## the gas-phase dissociative ionization e⁻ + SbCl2(NCO) → SbCl(NCO) + Cl⁺ + 2 e⁻
r2SCAN-D4//ωB97X-D3(BJ) results
remark: not checked against measurements
thermochemical threshold at 0 K: 16.43 eV

## porous organosilicate glass (SiCOH) with a CH3:Si ratio of 2:3 (Si27C18O45H54 model), one Xe atom, at the transition state in the bottleneck of one simulation cell, centered 2.52 Å from the nearest atom of the unperturbed glass, shortest contact Xe···H 3.04 Å
r2SCAN+rVV10 results
remark: the glass is a bond-switching model; the top is approximate, as no saddle converged
harmonic wavenumber ν̃ of the highest-frequency guest mode in a rigid glass matrix: 40 cm^-1
2nd highest harmonic normal-mode frequency of the gas species with the glass network fixed: 40 cm^-1

## amorphous-phase Ga2O3, O atom (bonded to 3 Ga; 2.48 Å from the defect) at interstitial H (charge -1; as H on metal; nearest metals Ga at 1.6 Å, Ga at 1.7 Å, Ga at 2.5 Å, Ga at 2.6 Å and Ga at 3.2 Å)
r²SCAN results
remark: such values missed their lab check; a learned potential made the glass; usually not the lowest form at this charge
¹⁷O quadrupole coupling C_Q (eQV_zz/h): 5.09 MHz
quadrupolar asymmetry parameter ηQ: 0.22

## substrate-free ZrO2 film with a thickness of 8 cation layers, cut parallel to the (101) plane of the polar Pca21 crystal, polar c axis, 1×2 supercell, 1 OH⁻ adsorbed on the positive surface and as many H⁺ on the negative surface per 74 Å² cell
r2SCAN+rVV10 results
remark: not checked against measurements
average Bader charge per cation in cation layer 1 from the P+ surface: 2.60 e
average Bader charge per cation in cation layer 2 from the P+ surface: 2.66 e
average Bader charge per cation in cation layer 3 from the P+ surface: 2.68 e
average Bader charge per cation in cation layer 4 from the P+ surface: 2.68 e
average Bader charge per cation in cation layer 5 from the P+ surface: 2.68 e
average Bader charge per cation in cation layer 6 from the P+ surface: 2.69 e

## bare W(110) surface, Mo atom (in Cl3MoO; bonded to O and 3 Cl, and to 2 W of the surface) of the adsorbed product of the step MoOCl4 → MoOCl3* + Cl*, adsorbed at a surface density of 0.88 × 10¹⁴ per cm²
PBEsol ΔSCF on r2SCAN+rVV10 geometries results
remark: its lab check passed, but had no case like this; not fully relaxed in its magnetic state; its calibration, in a metal, may not carry over; the product may have lower forms; less sure for a transition metal in a compound
Mo 3d5/2 core-level binding energy relative to EF (calibrated against one experimental peak): 227.93 eV

## the gas-phase dissociative ionization e⁻ + AuBr2 → AuBr⁺ + Br + 2 e⁻
PBE0-D3(BJ)//ωB97X-D3(BJ) results
remark: not checked against measurements
thermochemical threshold at 0 K: 12.08 eV

## cyclo[CH(O)CHCHCHCH]* + O* → cyclo[CCH(O)CHCHCH]* + OH* on Ru(10-15)
rev-vdW-DF2 results
r(C···H) of the scissile bond in the transition structure: 1.38 Å
forming H-O bond distance at the TS: 1.32 Å
TS imaginary mode frequency with a frozen slab (absolute value): 1441 cm^-1
net adsorbate charge at the transition state from Bader analysis: -1.65 e
ΔZPE‡ (forward): -0.18 eV

## amorphous In-Ga-Zn oxide (In:Ga:Zn = 2:1:1), O atom (bonded to 3 In and 1 Zn; 3.09 Å from the defect) at interstitial H (charge +1; as a hydroxyl; nearest metals Ga at 2.3 Å, Zn at 2.5 Å, In at 2.7 Å, Ga at 2.7 Å and Zn at 2.8 Å)
HSE06 on r2SCAN geometries results
remark: such values missed their lab check; a learned potential made the glass
¹⁷O quadrupole coupling C_Q (eQV_zz/h): 3.10 MHz

## an intermediate of the gas-phase oxidative addition Ru(C2H5)Cp(CO) + H2 → RuH2(C2H5)Cp(CO), singlet, with both the old and the new bonds
r2SCAN-D4//ωB97X-D3(BJ) results
remark: not checked against measurements
enthalpy at 298 K with respect to the infinitely separated reactants: -41.1 kJ mol⁻¹

## Si(100) 2×1 with both atoms of every dimer bearing one Cl, etch step (*Si)2(*SiCl)SiCl + HCl(g) → (*Si)2SiCl2 + *SiHCl (HCl breaking the Si-Si dimer bond), in-plane supercell area: 1.18 nm2
r2SCAN+rVV10 results
ZPE correction to Ea (from the adsorbed state): -0.04 eV
ΔZPE of the transition state relative to the separated reactants: -0.02 eV
ΔZPE_ads (before reaction): 0.02 eV
ΔE_ZPE for the reaction, from isolated reactants to product: 0.07 eV

## the reaction Al(C2H5)* → Al* + C2H5* on Al/Sc-terminated Al3Sc(111)
r2SCAN+rVV10//rev-vdW-DF2 results
remark: this method puts whole depositions too far uphill
ΔE of reaction with adsorbates at infinite separation: 0.19 eV

## perovskite LaScO3, (001) film at 0% biaxial strain, space group Pnma, pseudocubic axes a ≤ b, single domain at 0 K and fixed strain
LDA results
remark: not checked against measurements
effective dielectric constant perpendicular to the film plane over a ±1 MV/cm field range: 29.5
electric-field-induced polarisation normal to the film plane at 1 MV/cm: 2.52 μC/cm²
out-of-plane Wst at 1 MV/cm: 1.26 J/cm³

## HexSH adsorbed on 4H-SiC(0001), with one OH on each top Si atom, coverage 0.56 per nm², intact
rev-vdW-DF2//r2SCAN+rVV10 results
remark: not checked against measurements; an idealized termination
binding energy to the surface (negative if bound): -0.55 eV

## gas-phase ligand exchange Co(acac)2 + BH3 → CoH(acac) + BH2OC(CH3)(CHC(CH3)(O)), acac: acetylacetonate
ωB97M-V//ωB97X-D3(BJ) results
remark: not checked against measurements
transition-state enthalpy at 298 K (relative to the separated reactants, quartet path, step 1 of 2): -80.2 kJ/mol

## MoO2Cl2* + SiH3* → MoO2Cl* + SiH3Cl* on Mo(111)
harmonic transition-state theory on rev-vdW-DF2 results
remark: this method missed its lab check on barriers; only an estimate, as no saddle converged
log10 k_fwd (s⁻¹ per site, unit coverages) at 200 °C: -15.9
log10 k_fwd (s⁻¹ per site, unit coverages) at 300 °C: -10.5
log10 k_fwd (s⁻¹ per site, unit coverages) at 400 °C: -6.7
log10 of the reverse reaction rate per site in s⁻¹ at unit coverages and 300 °C: 0.7

## pristine Re(0001) surface, reaction MoCl5 → MoCl4* + Cl* (dissociative adsorption), 1.05 nm² simulation cell
rev-vdW-DF2//r2SCAN+rVV10 results
remark: not checked against measurements
adsorption energy before reaction (negative if bound): -4.91 eV
reaction energy relative to the separated reactants: -4.97 eV
E(product, best site found) − E(separated reactants): -5.70 eV